Computed values

- AlBNP (Amm2, no. 38): LDA (remark: doubtful: it includes the strain energy of another functional's geometry) formation energy per atom -0.2 eV atom⁻¹
- Sr2ZrNbO6 (P4/mmm, no. 123): PBEsol (remark: doubtful: it includes the strain energy of another functional's geometry) formation energy per atom -3.3 eV atom⁻¹
- V6CoNi (Pm-3, no. 200): optB88-vdW formation energy per atom -0.2 eV atom⁻¹
- Mn3SnO (R-3m, no. 166): LDA (remark: doubtful: it includes the strain energy of another functional's geometry) formation energy per atom -0.2 eV atom⁻¹
- BaSr2Nb3O9 (P4/mmm): PBEsol formation energy per atom -3.0 eV atom⁻¹
- InBiSTe2, free-standing 2D crystal: PW91 (remark: doubtful: it includes the strain energy of another functional's geometry) formation energy per atom -0.3 eV atom⁻¹
- Ga8Te2Se3S3 (Cm, no. 8): PET-OMat-S+D3(BJ) (machine-learned potential) formation energy per atom -0.5 eV atom⁻¹
- NaLiTaNbS6 (R3, no. 146): PBEsol formation energy per atom -0.9 eV atom⁻¹
- SnO (Cmc21, no. 36): SevenNet-0 (machine-learned potential) (remark: doubtful: it includes the strain energy of another functional's geometry) formation energy per atom -1.2 eV atom⁻¹ [measured: SnO (P4/nmm): formation enthalpy = -69.1 kcal/mol (298 K)]
- Zr3Mo3Si2 (R32, no. 155): PBEsol formation energy per atom -0.3 eV atom⁻¹
- SrSnO3 (Imma, no. 74): LDA (remark: doubtful: it includes the strain energy of another functional's geometry) formation energy per atom -2.6 eV atom⁻¹
- ordered HfS0.25Se1.75 (Cm, no. 8): rev-vdW-DF2 (remark: doubtful: it includes the strain energy of another functional's geometry) formation energy per atom -1.4 eV atom⁻¹
- ordered ZnSe0.4Te0.6 (I-4m2, no. 119): LDA formation energy per atom -0.3 eV atom⁻¹
- WSiO4 (F-43m, no. 216): LDA (remark: doubtful: it includes the strain energy of another functional's geometry) formation energy per atom -2.0 eV atom⁻¹
- PbHgS2 (R3m): PBE formation energy per atom -0.3 eV atom⁻¹
- alpha-AgSbS2 (C2/c, no. 15): PET-OMAD-S (machine-learned potential) formation energy per atom -0.2 eV atom⁻¹ [measured: AgSbS2 (phase not stated): formation enthalpy = -103 kJ/mol (298 K, EMF)]